Simulation summary

Task: estimate the DFT-r2SCAN result for Ta3SiB4 (P-6m2).
Answer: calculated band gap 0.00 eV

Task: estimate the r²SCAN+rVV10 result for VF5 (P-4).
Answer: density 2.14 g/cm³, energy above competing phases 25 meV/atom and cohesive energy 4.49 eV/atom

Task: estimate the DFT-r2SCAN result for YBi₃O₆ (yttrium bismuth oxide) (P2₁).
Answer: formation energy -1.90 eV/atom

Q: What does DFT-r2SCAN give for Zr₅CTe₃ (Pnma)?
A: The density is 5.78 g/cm³, the energy above competing phases is 81 meV/atom, the cohesive energy is 5.65 eV/atom and the states at Fermi level is 0.65 per eV per atom.

Q: What does DFT-r2SCAN give for CuRu2S2Cl (I4/mmm)?
A: The density is 5.80 g/cm³, the energy above competing phases is 96 meV/atom, the cohesive energy is 4.41 eV/atom and the states at Fermi level is 0.28 per eV per atom.

Q: What does r²SCAN+rVV10 give for ordered BaGe₁.₅Si₀.₅ (P-3m1)?
A: The magnetic moment is 0.00 μB/atom.

Q: What does DFT-r2SCAN give for KSm₃Cu₈Si₈ (potassium samarium copper silicide) (P4/mmm)?
A: The density is 6.23 g/cm³, the energy above competing phases is 53 meV/atom and the states at Fermi level is 0.32 per eV per atom.

Task: estimate the DFT-r2SCAN result for a (10-14) slab of ZnMoN₂ (zinc molybdenum nitride) (P6₃/mmc).
Answer: surface energy 2.16 J/m2

Task: estimate the DFT-HSE06 result for SrCe₂O₄ (strontium cerium oxide) (Pnma).
Answer: calculated band gap 2.02 eV

Task: estimate the DFT-r2SCAN result for EuIr₄B₄ (europium iridium boride) (P4₂/n).
Answer: density 13.80 g/cm³, energy above competing phases -24 meV/atom, cohesive energy 6.74 eV/atom and states at Fermi level 0.63 per eV per atom

Task: estimate the DFT-HSE06 result for GdAg₁₂Cd₅InSn₅Te₁₂Se₁₂ (C2).
Answer: calculated least direct gap 0.70 eV

Q: What does HSEsol give for K₅AgPb₃I₁₂ (potassium silver lead iodide) (P1)?
A: The calculated band gap is 3.48 eV.

Task: estimate the r²SCAN+rVV10 result for Ga₃IO₈ (P-42₁m).
Answer: shear modulus 92 GPa and Young's modulus 240 GPa

Q: What does DFT-r2SCAN give for a (1 0 2) slab of Cu-Be compound CuBe₃ (P-4m2)?
A: The surface energy is 2.40 J/m2.

In the lab, FePO4 (P3121) shows a density of 3.05 g/cm³ (α, trigonal, 298 K, average of several determinations, X-ray crystal structure).
Q: What does DFT-r2SCAN give for rodolicoite (FePO₄)?
A: The density is 3.01 g/cm³, the energy above competing phases is 10 meV/atom and the cohesive energy is 5.34 eV/atom.

Task: estimate the DFT-r2SCAN result for Ba₄ZnO₅ (barium zinc oxide) (Imm2).
Answer: bulk modulus 76 GPa

Q: What does DFT-r2SCAN give for ordered Ge₀.₇₅Si₁.₂₅B₅ (P1)?
A: The magnetic moment is 0.00 μB/atom.

Task: estimate the DFT-r2SCAN result for Li₆Ga₅N₇ (lithium gallium nitride) (R3m).
Answer: calculated least direct gap 1.18 eV and calculated band gap with spin-orbit coupling 1.17 eV

Task: estimate the DFT-r2SCAN result for K₃BiO (potassium bismuth oxide) (P1).
Answer: density 3.39 g/cm³, energy above competing phases 33 meV/atom and cohesive energy 2.49 eV/atom

Q: What does r²SCAN+U give for Ni₂O₃ (nickel oxide) (C2/m)?
A: The bulk modulus is 120 GPa.

Q: What does DFT-r2SCAN give for Ba₂Nb₄O₆N (I4/mmm)?
A: The shear modulus is 82 GPa and the Young's modulus is 211 GPa.

Task: estimate the DFT-r2SCAN result for BaTcO₃ (barium technetium oxide) (P6₃/mmc).
Answer: formation energy -2.42 eV/atom

Q: What does DFT-r2SCAN give for Ba24IrO(BO2)(BO3)7P7 (Cm)?
A: The formation energy is -2.40 eV/atom.

Q: What does r²SCAN+rVV10 give for KBa₅SiAsO₂ (Pmn2₁)?
A: The density is 4.82 g/cm³ and the cohesive energy is 4.14 eV/atom.

Task: estimate the r²SCAN+rVV10 result for SrCu₂TiS₄ (strontium copper titanium sulfide) (P222₁).
Answer: volume 22.1 Å³/atom

Task: estimate the r²SCAN+rVV10 result for CaBeSi2S6 (P4/nbm).
Answer: bulk modulus 42 GPa

Task: estimate the DFT-r2SCAN result for CrCoAs (chromium cobalt arsenide) (P-62m).
Answer: density 7.74 g/cm³, energy above competing phases 47 meV/atom, cohesive energy 3.92 eV/atom and states at Fermi level 0.37 per eV per atom

Q: What does r²SCAN+U give for Cd₂Fe₃RhO₈ (cadmium iron rhodium oxide) (R-3m)?
A: The largest atomic moment is 4.01 μB, the magnetisation is 0.00 T and the lead of parallel spins over the best other order is -6 meV per magnetic atom.

Q: What does r²SCAN+rVV10 give for Al₂GeTe₂ (P3m1)?
A: The volume is 29.4 Å³/atom.

Q: What does DFT-r2SCAN give for monoclinic YNbO₄(0 1 0) surface?
A: The surface energy is 0.80 J/m2.

Task: estimate the DFT-r2SCAN result for NaCu₆Rh₉O₁₈ (sodium copper rhodium oxide) (C2/m) (remark: the magnetic order is undecided).
Answer: largest atomic moment 0.16 μB, magnetisation 0.00 T, size of the spin polarisation at Fermi level 0.00 % and lead of parallel spins over the best other order -1 meV per magnetic atom

Q: What does DFT-r2SCAN give for the (011) surface of HfTi2Si6 (Cmcm)?
A: The surface energy is 1.56 J/m2.